| compound | symmetry | system | method | principal ¹⁷O hyperfine value (smallest in size) [MHz] | principal ¹⁷O hyperfine value (middle in size) [MHz] | principal ¹⁷O hyperfine value (largest in size) [MHz] | core-polarization part of the isotropic ¹⁷O hyperfine coupling [MHz] |
|---|---|---|---|---|---|---|---|
| monoclinic HfO2 | P21/c | interstitial Ag, charge +2, spin 1/2, about Ci symmetry, nucleus: O with 3 Hf at 2.02 to 2.13 Å, 4.68 Å from the atom with the most spin, mean of 2 alike | hybrid DFT (HSE06) | -0.37 | -0.49 | -3.71 | 0.86 |